{"formula": "Cs2NaSb", "sg": "P63/mmc", "xc": "HSE06+D3", "formation energy [eV per atom]": -0.52}
{"formula": "Pd3Te4", "sg": "C2/m", "xc": "r²SCAN", "magnetic moment [μB per atom]": 0.00}
{"formula": "Sc31As10S30", "sg": "P-1", "xc": "r2SCAN+rVV10", "shear modulus [GPa]": 48, "Young's modulus [GPa]": 117}
{"formula": "Os4GeSi3", "sg": "R3", "xc": "r²SCAN", "volume [Å³ per atom]": 13.8}
{"formula": "Nd7ThRu8O24", "sg": "Pm", "xc": "r²SCAN", "remark": "4f moments left out; the magnetic order is undecided", "magnetic moment [μB per atom]": 0.00}
{"formula": "Hf2Sb", "sg": "C2/m", "xc": "r²SCAN", "shear modulus [GPa]": 48, "Young's modulus [GPa]": 125}
{"formula": "PbTi2O6", "sg": "C2/m", "xc": "r²SCAN", "volume [Å³ per atom]": 12.1}
{"formula": "Y3Rh4", "sg": "R-3", "xc": "r²SCAN", "magnetic moment [μB per atom]": 0.00}
{"formula": "NbO(AsO4)", "sg": "P4/n", "xc": "r2SCAN0", "magnetic moment [μB per atom]": 0.00}
{"formula": "Ca2SiO4", "sg": "R-3", "xc": "r2SCAN+U, scaled to measurement", "energy of Mn²⁺'s emission from r2SCAN+U [eV]": 1.93}
{"formula": "Li3Ti3W5Os5Ir3Si8", "sg": "Amm2", "xc": "r²SCAN", "volume [Å³ per atom]": 15.1}
{"formula": "Tl2Pb2Te3", "sg": "R-3m", "xc": "r²SCAN", "magnetic moment [μB per atom]": 0.00}
{"formula": "CaHfSb2", "sg": "R-3m", "xc": "r²SCAN", "volume [Å³ per atom]": 28.0}
{"formula": "GaAl(BO3)2", "sg": "P2/c", "xc": "r²SCAN", "bulk modulus [GPa]": 221}
{"formula": "CoMnO4", "sg": "Pmc21", "xc": "r2SCAN+U+rVV10", "bulk modulus [GPa]": 78}
{"formula": "FeAsSe", "sg": "P21/c", "case": "(100) surface, no spin", "xc": "r²SCAN", "work function [eV]": 4.99}
{"formula": "Ta2VO3(AsO4)3", "sg": "P-1", "xc": "HSE", "calculated band gap with spin-orbit coupling [eV]": 3.47}
{"formula": "Y2Ni12P7", "sg": "P-6", "case": "(11-20) surface, no spin", "xc": "r2SCAN+rVV10", "surface energy [J/m²]": 1.91}
{"formula": "CaPd2B(11-21) surface", "sg": "P6222", "xc": "r²SCAN", "surface energy [J/m²]": 1.33}
{"formula": "RbY7Te20", "sg": "Cm", "xc": "r2SCAN+rVV10", "volume [Å³ per atom]": 31.5}
{"formula": "Y2NiSb2", "sg": "I-42d", "xc": "r2SCAN+rVV10", "density [g/cm³]": 6.50, "energy above competing phases [meV/atom]": 14, "cohesive energy [eV/atom]": 4.97, "states at Fermi level [per eV per atom]": 0.16}
{"formula": "PbScIn5Hf(BO3)8", "sg": "R3", "xc": "r²SCAN", "shear modulus [GPa]": 62, "Young's modulus [GPa]": 163}
{"formula": "Ta2PtSe7", "sg": "C2/m", "xc": "r2SCAN+rVV10", "calculated band gap [eV]": 0.00}
{"formula": "ThHf2Se6", "sg": "P-31m", "xc": "r2SCAN+D4", "density [g/cm³]": 6.89, "energy above competing phases [meV/atom]": 73}
{"formula": "Sr2MnTiO6", "sg": "P4/mbm", "xc": "r²SCAN", "largest atomic moment [μB]": 2.41, "magnetisation [T]": 0.00, "lead of parallel spins over the best other order [meV per magnetic atom]": -65}
{"formula": "BaSr7In4O12Cl4", "sg": "Cm", "xc": "r2SCAN+rVV10", "shear modulus [GPa]": 39, "Young's modulus [GPa]": 102}
{"formula": "Zr4CoGa", "sg": "P4/mcc", "xc": "r²SCAN", "formation energy [eV per atom]": -0.32}
{"formula": "Ta2Fe3AlSb", "sg": "R3m", "xc": "TASK", "calculated excess of the least direct gap over the band gap in TASK [eV]": 0.00}
{"formula": "eskolaite (Cr2O3)", "xc": "r²SCAN", "largest atomic moment [μB]": 2.35, "magnetisation [T]": 0.00, "lead of parallel spins over the best other order [meV per magnetic atom]": -72, "lab value": "ordered moment 2.8 μB (corundum, for Cr, neutron diffraction)"}
{"formula": "Li2ScInO4", "sg": "I-4m2", "xc": "HSE", "calculated band gap [eV]": 4.51}
{"formula": "K2Pt3Ge4", "sg": "I4/mmm", "xc": "r2SCAN+rVV10", "density [g/cm³]": 8.06, "energy above competing phases [meV/atom]": 106, "cohesive energy [eV/atom]": 4.39, "states at Fermi level [per eV per atom]": 0.38}
{"formula": "Tb5SiSe4", "sg": "I4/m", "xc": "r²SCAN", "bulk modulus [GPa]": 81}